The Mg_Cu–P_Cu defect pair in Cu (copper) in No. 225 (108-site supercell, 2.67 Å apart, on lattice sites 2.53 Å apart, sharing 4 host neighbours) was studied in DFT-r2SCAN, where its d_min(P-Cu) equals 2.41 Å and its off-center displacement of P equals 0.13 Å.